Calculated properties

formula, theory, remark, "Ead, free-atom reference (negative for exothermic adsorption) [eV]"
homoepitaxial Cu adatom on Cu(100) under 1.5% biaxial tensile strain, r2SCAN+rVV10, this method missed its lab check on metal adatoms, -3.454
W self-adatom on W(110) with 25 at.% Cu in the outermost layer, PBEsol, the same calculation in r2SCAN+rVV10 missed its lab check on metal adatoms; the added element's arrangement is assumed, -7.662
a single Ta adatom on Mo(110), RPBE, the same calculation in r2SCAN+rVV10 missed its lab check on metal adatoms, -6.384
a single Co adatom on Ru(0001) under 1.5% of biaxial tension, r2SCAN+rVV10, this method missed its lab check on metal adatoms, -4.111